Compound, Case, Theory, Remark, Site-averaged Ti polar displacement δa [Å], Average Ti polar off-centering along b [Å], c component of the average Ti polar displacement [Å]
Pb-substituted perovskite CaTiO3 (1 Pb on Ca sites per 8 formula units), "stress-free, space group Pm, pseudocubic axes a ≤ b ≤ c", DFT-LDA, not checked against measurements; the perovskite cell's tilts and polarity may come from its cation order; includes local shifts around the defects, 0.000, 0.018, 0.031